Calculated properties

formula	case	theory	remark	result
polar orthorhombic (Pca21) HfO2 with Tm on 6.25% of the cation sites and compensating vacancies on 1.56% of the O sites	stress-free, one quasi-random Hf30Tm2O63 cell	DFT-r2SCAN	not checked against measurements	cell length a 5.257 Å; unit-cell edge b 5.044 Å; c lattice parameter 5.085 Å
perovskite BaTiO3 with 1 Mg for Ti and 2 La for Ba in 8 formula units	lowest arrangement found, stress-free, space group Cm, pseudocubic axes a ≤ b ≤ c	r2SCAN+rVV10	not checked against measurements	a-axis length 3.959 Å; cell parameter along the b axis 3.992 Å; unit cell parameter c 3.992 Å; volume per formula unit 63.10 Å3; mean angle subtended at a shared anion by adjacent octahedral cations 173.2 °; maximum absolute deviation of the lattice angles α, β, γ from 90° 0.3 °
rutile TiO2 with 2 Al for Ti and 1 O vacancy in 8 formula units	lowest arrangement found, (101) film strained 50% of the way to the lattice of MoO2, space group P1, the ideal rutile cell's axes	r2SCAN+rVV10	not checked against measurements; the film keeps a shear from its dopants' order	a-axis length 4.563 Å; cell parameter along the b axis 4.692 Å; unit cell parameter c 2.933 Å
layered hexagonal (held flat) AlN with Y on 33.3% of the cation sites	clamped to the wurtzite phase's (0001) plane at 0% biaxial strain, one quasi-random Al32Y16N48 cell	DFT-PBEsol	not checked against measurements	cell length a 3.350 Å; c lattice parameter 4.832 Å
rock salt GaN with Ca on 12.5% of the cation sites and Ge on 12.5% of the cation sites	stress-free, one quasi-random Ga36Ca6Ge6N48 cell	r2SCAN+rVV10	not checked against measurements	cell length a 4.396 Å
rock salt GaN with Zn on 25% of the cation sites and W on 8.33% of the cation sites	stress-free, one quasi-random Ga32Zn12W4N48 cell	DFT (LDA)	not checked against measurements	cell length a 4.232 Å
Ruddlesden-Popper-type Sr5Ti4O13 with 2 La and 2 Sc substituting for Sr and Ti, respectively, per 2 formula units	lowest-energy configuration located, stress-free cell, space-group symmetry P-1, ideal RP axes chosen with a ≤ b	DFT (LDA)	not checked against measurements	a-axis length 3.869 Å; cell parameter along the b axis 3.876 Å; unit cell parameter c 35.897 Å; volume per formula unit 269.20 Å3; mean angle subtended at a shared anion by adjacent octahedral cations 166.3 °; maximum absolute deviation of the lattice angles α, β, γ from 90° 0.2 °
zinc blende Al0.67Sc0.33N with Hf on 4.17% of the cation sites and C on 4.17% of the anion sites	stress-free, one quasi-random Al30Sc16Hf2C2N46 cell	r2SCAN+rVV10	not checked against measurements	cell length a 4.563 Å
sphalerite-structure AlN:(In,Gd) with 16.7 at.% In and 16.7 at.% Gd relative to all cations	zero pressure, one Al32In8Gd8N48 SQS	DFT-PBEsol	not checked against measurements	cell length a 4.621 Å
perovskite BaTiO3 with 2 Na for Ba and 2 Ta for Ti in 8 formula units	one quasi-random cell, stress-free, space group Cm, pseudocubic axes a ≤ b ≤ c	DFT (LDA)	not checked against measurements	a-axis length 3.935 Å; cell parameter along the b axis 3.935 Å; unit cell parameter c 3.972 Å; volume per formula unit 61.49 Å3; mean angle subtended at a shared anion by adjacent octahedral cations 174.1 °; maximum absolute deviation of the lattice angles α, β, γ from 90° 0.2 °
sphalerite-structure AlN:(In,Gd) with 8.33 at.% In and 8.33 at.% Gd relative to all cations	zero pressure, one Al40In4Gd4N48 SQS	DFT-PBEsol	not checked against measurements	cell length a 4.499 Å
a (100) superlattice of anatase TiO2 and GeO2	3 and 1 cation planes in turn, stress-free, space group Pmma, the ideal anatase cell's axes	DFT-PBEsol	not checked against measurements	a-axis length 3.731 Å; cell parameter along the b axis 3.771 Å; unit cell parameter c 9.506 Å; volume per formula unit 33.43 Å3
h-BN-like AlN with 6.25% Zr and 2.08% compensating vacancies on the cation sublattice, constrained to be planar	lattice-matched in plane to wurtzite (0001), biaxially strained by +1%, one SQS supercell (Al44Zr3N48)	DFT-r2SCAN	not checked against measurements	cell length a 3.184 Å; c lattice parameter 4.398 Å
Ruddlesden-Popper Sr5Ti4O13 with 1 Al for Ti and 1 Nb for Ti in 2 formula units	lowest arrangement found, stress-free, space group C2, the ideal Ruddlesden-Popper cell's axes a ≤ b	DFT (LDA)	not checked against measurements	a-axis length 3.846 Å; cell parameter along the b axis 3.846 Å; unit cell parameter c 35.559 Å; volume per formula unit 262.95 Å3; mean angle subtended at a shared anion by adjacent octahedral cations 175.4 °
layered hexagonal (held flat) GaN with Mg on 16.7% of the cation sites and Ti on 16.7% of the cation sites	clamped to the wurtzite phase's (0001) plane at -2% biaxial strain, one quasi-random Ga32Mg8Ti8N48 cell	DFT-r2SCAN	not checked against measurements	cell length a 3.170 Å; c lattice parameter 5.153 Å
perovskite BaTiO3 with 1 Bi for Ba and 1 Na for Ba in 8 formula units	lowest arrangement found, stress-free, space group P4mm, pseudocubic axes a ≤ b ≤ c	DFT (LDA)	not checked against measurements; functionals give different space groups	a-axis length 3.902 Å; cell parameter along the b axis 3.902 Å; unit cell parameter c 3.998 Å; volume per formula unit 60.87 Å3; mean angle subtended at a shared anion by adjacent octahedral cations 171.5 °